Simulation summary

a-InGaZnO4 at a low density of 4.75 g/cm³, In atom (bonded to 5 O at 2.08 to 2.25 Å), defect-free, quenched sample 4 | LAK on r²SCAN geometries (remark: such values missed their lab check, which had only other elements; a learned potential made the glass) | C_Q(¹¹⁵In): -177 MHz